NiTa(0 0 1) surface [P4/nmm, no. 129], 17.3 Å film; r2SCAN meta-GGA; surface energy 3.49 J/m²
AlNaSe$_{2}$(1 1 0) surface [I$\bar{4}$2d, no. 122], 4.7 Å film; PBEsol+D3 (remark: doubtful: it includes the strain energy of another functional's geometry); surface energy 0.40 J/m²
K$_{5}$RbP$_{2}$(11$\bar{2}$0) surface [P3m1, no. 156], 5.7 Å film; HSE06 hybrid DFT; surface energy 0.16 J/m²
InPt$_{4}$Sc$_{3}$(10$\bar{1}$0) surface [R$\bar{3}$m, no. 166], 5.3 Å film; HSE12s (remark: doubtful: it includes the strain energy of another functional's geometry); surface energy 1.37 J/m²
Cs2NaMnH6 [P-3m1], (11-20) surface, 6.2 Å film; r²SCAN+rVV10; surface energy 0.30 J/m²
Sn$_{2}$Ni$_{2}$Sr$_{2}$N(0 1 0) surface [C2/m, no. 12], 6.2 Å film; r2SCAN meta-GGA; surface energy 1.03 J/m²
CaSrO$_{2}$(1 1 0) surface [P4/mmm, no. 123], 17.4 Å film; DFT (PBEsol); surface energy 0.56 J/m²
CuNi$_{2}$(0 0 1) surface [C2/c, no. 15], 8.1 Å film; HSE06 hybrid DFT (remark: doubtful: it includes the strain energy of another functional's geometry); surface energy 1.18 J/m²
Ag$_{5}$Au$_{3}$(1 0 0) surface [I$\bar{4}$m2, no. 119], 8.1 Å film; r2SCAN meta-GGA; surface energy 1.05 J/m²
TlCdSb [Pnma], (010) surface, 9.9 Å film; r2SCAN meta-GGA; surface energy 0.34 J/m²
NbSi(0 0 1) surface [P2$_{1}$3, no. 198], 5.0 Å film; HSE12s+SOC (remark: doubtful: it includes the strain energy of another functional's geometry); surface energy 2.07 J/m²
ZnCu$_{2}$O$_{3}$(1 0 0) surface [Pmmn, no. 59], 5.9 Å film; r2SCAN meta-GGA; surface energy 1.10 J/m²
Ir2CoAl [P3m1], (11-20) surface, 4.1 Å film; MACE-MPA-0 (machine-learned potential); surface energy 2.18 J/m²
Cd4S3Te [Cm], (010) surface, 4.2 Å film; DFT (PBEsol); surface energy 0.27 J/m²
BiNi$_{2}$LaAs(1 0 0) surface [P4/nmm, no. 129], 4.4 Å film; HSE06 hybrid DFT (remark: doubtful: it includes the strain energy of another functional's geometry); surface energy 0.78 J/m²
PdFeSb$_{4}$(0 1 0) surface [P2$_{1}$/c, no. 14], 9.5 Å film; WC (remark: doubtful: it includes the strain energy of another functional's geometry); surface energy 0.74 J/m²
BeRbF$_{3}$(0 0 1) surface [P2$_{1}$2$_{1}$2$_{1}$, no. 19], 6.3 Å film; r²SCAN+D3(BJ); surface energy 0.22 J/m²
half-Heusler NiTiSb(1 1 0) surface, 8.3 Å film; MACE-MPA-0 (machine-learned potential); surface energy 1.29 J/m²
CoNi2 [Immm], (001) surface, 11.0 Å film; HISS (remark: doubtful: it includes the strain energy of another functional's geometry); surface energy 1.59 J/m²
CuThPO(1 0 0) surface [P4/nmm, no. 129], 3.9 Å film; r²SCAN+D4; surface energy 1.53 J/m²
ZnCdS$_{2}$(1 1 0) surface [Pmn2$_{1}$, no. 31], 10.2 Å film; HSE06 hybrid DFT; surface energy 0.36 J/m²
Mo$_{2}$WGe$_{6}$(0 0 1) surface [Fmmm, no. 69], 14.0 Å film; DFT-LDA (remark: doubtful: it includes the strain energy of another functional's geometry); surface energy 2.01 J/m²
SnHgCa$_{2}$(1 1 0) surface [Fm$\bar{3}$m, no. 225], 13.3 Å film; rev-vdW-DF2 (remark: doubtful: it includes the strain energy of another functional's geometry); surface energy 0.74 J/m²
Al$_{2}$Mn$_{2}$V$_{3}$(10$\bar{1}$1) surface [R$\bar{3}$m, no. 166], 3.5 Å film; PET-OMat-S (machine-learned potential); surface energy 2.56 J/m²
PtCo$_{2}$Si$_{2}$(1 0 0) surface [P4/mbm, no. 127], 6.6 Å film; DFT-LDA (remark: doubtful: it includes the strain energy of another functional's geometry); surface energy 2.67 J/m²
BaPt3As [Cmcm], (100) surface, 12.7 Å film; DFT (PBEsol); surface energy 1.01 J/m²
FePd2Ni6 [C2/m], (001) surface, 10.8 Å film; HSE06 hybrid DFT (remark: doubtful: it includes the strain energy of another functional's geometry); surface energy 1.41 J/m²
Cu$_{8}$AuNi$_{2}$(0 0 1) surface [C2/m, no. 12], 5.5 Å film; r2SCAN meta-GGA; surface energy 2.25 J/m²
Ni$_{5}$Nb$_{3}$Sb$_{5}$(1 0 0) surface [C2, no. 5], 4.6 Å film; r2SCAN meta-GGA; surface energy 1.61 J/m²
CuNiPdLa$_{2}$(0 1 0) surface [P2$_{1}$/m, no. 11], 6.2 Å film; HSEsol (remark: doubtful: it includes the strain energy of another functional's geometry); surface energy 1.15 J/m²
β-TaNO(1 1 0) surface [P2$_{1}$/c, no. 14], 10.5 Å film; r2SCAN meta-GGA; surface energy 1.88 J/m²
Pd2Ge3 [Pnma], (100) surface, 8.4 Å film; optPBE-vdW (remark: doubtful: it includes the strain energy of another functional's geometry); surface energy 1.33 J/m²